Simulation summary

- tetragonal VGaAl$_{2}$ [I$\bar{4}$m2]: r²SCAN+rVV10 energy of formation -0.31 eV per atom
- triclinic AgV$_{2}$O$_{6}$ [P$\bar{1}$]: r²SCAN+U+rVV10 energy of formation -1.78 eV per atom
- orthorhombic Ba$_{3}$PdGe$_{2}$ [Cmcm]: DFT (r2SCAN) energy of formation -0.67 eV per atom
- Sr39NdCu15HgO64 [P1]: r²SCAN+U energy of formation -2.31 eV per atom
- tetragonal YSn$_{2}$O$_{3}$Cl [P4/nmm]: r²SCAN+rVV10 energy of formation -2.31 eV per atom
- monoclinic LiGeSi$_{3}$As$_{4}$ [P2/m]: r²SCAN+rVV10 energy of formation -0.19 eV per atom
- Au2Si9O19 [Cmcm]: hybrid DFT (HSE06) energy of formation -2.59 eV per atom
- Ca2Ta(PO4)3 [Fddd]: DFT (r2SCAN) energy of formation -2.88 eV per atom
- NiAu2Sn6 [P-3m1]: DFT (r2SCAN) energy of formation -0.05 eV per atom
- Sr3As2O6 [R-3]: DFT (r2SCAN) energy of formation -2.46 eV per atom
- triclinic Pd$_{18}$P$_{23}$S$_{13}$ [P1]: DFT (r2SCAN) energy of formation -0.47 eV per atom
- triclinic Ag$_{7}$CdZnGa$_{7}$Te$_{4}$S$_{12}$ [P1], treated as non-magnetic: DFT (r2SCAN) energy of formation -0.56 eV per atom
- triclinic Y$_{2}$HgMn$_{4}$Te$_{4}$O$_{24}$ [P1]: r²SCAN+U energy of formation -1.78 eV per atom
- monoclinic BiSbSe$_{3}$ [P2$_{1}$/c]: r²SCAN+D4 energy of formation -0.32 eV per atom
- Li3CuS2 [Ibam]: hybrid DFT (HSE06) energy of formation -1.18 eV per atom
- hexagonal Be$_{3}$TaN$_{3}$ [P$\bar{6}$m2]: DFT (r2SCAN) energy of formation -1.22 eV per atom